Computed values

compound; space group; case; method; remark; result
trigonal WSSe; P3m1; substitutional As impurity at the S site (site 3 of 4), site fraction 1/12; rev-vdW-DF2; doubtful: it includes the strain energy of another functional's geometry; ΔE_sub 2.2 eV
monoclinic HfGeSi₄N₈; Pm; -; PBE; -; conduction-band effective mass 0.64 m_0
rhombohedral MgSi₂; R3̄m; neutral Mg vacancy defect, 48 atoms/cell; PBEsol; -; "average nearest-neighbor outward relaxation at the defect site -0.072 Å; maximum displacement of a host atom from its unrelaxed position 0.198 Å"
Sn2ZnO3; P21/m; -; PBE+D3(BJ); -; lowest zone-center optical phonon frequency (negative if imaginary) 46.80 cm^-1
CdBrI; -; substitutional Se impurity at the Br site in a sheet, biaxially strained in plane by -0.8%, doped at 1 in 12; PBEsol; doubtful; WF 6.5 eV
monoclinic YLuO₃; Cm; -; PBEsol; -; Debye temperature derived from elastic moduli 396.4 K
body-centered cubic Mo; -; (0 0 1)-oriented surface, film thickness 11.0 Å; r2SCAN; -; electronic density of states near the Fermi level (within about 0.2 eV) 0.899 states/eV per atom
AlPO4; I-4; Ge substituting for Al, 1 in 5; PBE; -; "M_tot per cell 1 Bohr magnetons; max. atomic spin moment ms 0.311 Bohr magnetons"